| Crystal | System | Method | Remark | Result |
|---|---|---|---|---|
| amorphous HfO2 with 6.7 OH per nm² | reaction O-H* + ZrCp(NMe2)3 → O-Zr(C5H5)(NMe2)2* + HNMe2 (ZrCp(NMe2)3 = (cyclopentadienyl)tris(dimethylamido)zirconium) at a full inhibitor layer of (dimethylamino)trimethylsilane (bound by SiMe3(NMe2) + H* → SiC3H9* + C2H7N; 2.5 per nm²), 1.19 nm² cell | rev-vdW-DF2//r²SCAN+rVV10 | not checked against measurements; a surface atom is drawn up, over an unknown barrier; an unconfirmed saddle; one patch of a glass that a learned potential made | ΔE‡ relative to the separated reactants 1.38 eV; activation barrier relative to the adsorbed state 2.05 eV |
| pristine W(110) | reaction WOCl4 → WOCl3* + Cl* at a full inhibitor layer of butanethiol (bound by BuSH → C4H9S* + ½ H2; 6.1 per nm²), 10 Pa gas pressure, 1.48 nm² cell | transition-state theory on optB88-vdW//r²SCAN+rVV10 | not checked against measurements; from a constrained structure, not a true saddle; the inhibitors move aside, over an unknown barrier; the top may be a constrained point on the way into the layer; the top of the way in, as none of the reaction's own was located; with estimated vibrations | log10 of the reverse rate constant in s⁻¹ at 400 °C -5.8; log10 of the reaction probability at 400 °C -25.5 |
| pristine Cu(111) | reaction HfCp(NMe2)3 → C11H22HfN3* + H* (by C-H scission; HfCp(NMe2)3 = (cyclopentadienyl)tris(dimethylamido)hafnium) at a full inhibitor layer of butyltrihydroxysilane (bound by Si(nBu)(OH)3 → SiC4H11O3* + ½ H2; 5.4 per nm²), less one molecule per cell,, 10 Pa gas pressure, 1.48 nm² cell | transition-state theory on optB88-vdW//r²SCAN+rVV10 | not checked against measurements; a surface atom is drawn up, over an unknown barrier; from a constrained structure, not a true saddle; the inhibitors move aside, over an unknown barrier; the reference layer relaxed to a lower form; with estimated vibrations | log10(k/s⁻¹) from the adsorbed state at 250 °C -18.3 |
| pristine Ru(0001) | reaction [C7H18NSi]* + Ru(EtCp)2 → EtCp* + [C7H18NSi]Ru(EtCp)* (Ru(EtCp)2 = bis(ethylcyclopentadienyl)ruthenium) at a full inhibitor layer of (diethylamino)trimethylsilane (bound by SiMe3(NEt2) → SiC7H18N* + ½ H2; 1.9 per nm²), A = 1.57 nm² per cell | rev-vdW-DF2//r²SCAN+rVV10 | not checked against measurements; from a constrained structure, not a true saddle | ΔE‡ relative to the separated reactants 4.71 eV; activation barrier relative to the adsorbed state 5.26 eV |
| clean (100) surface of TiN | reaction SiH3(NSi2H6) → SiH2(NSi2H6)* + H*, 10 Pa gas pressure, 1.16 nm² cell | transition-state theory on rev-vdW-DF2//r²SCAN+rVV10 | this method missed its lab check on sticking probabilities | log10(k/s⁻¹) from the adsorbed state at 250 °C 3.6; log10 of the reaction probability at 250 °C -2.7 |
| α-cristobalite SiO2(101) with 4.9 single silanols per nm² | reaction O-H* + Hf(MeCp)2Me(OMe) → O-Hf(MeCp)2(OMe)* + CH4 (Hf(MeCp)2Me(OMe) = methoxo(methyl)bis(methylcyclopentadienyl)hafnium), 1.63 nm² cell | HSE06-D3(BJ)//r²SCAN+rVV10 | r2SCAN+rVV10 missed its lab check on barriers | activation barrier relative to the adsorbed state 0.95 eV; ΔE‡ relative to the separated reactants -0.27 eV |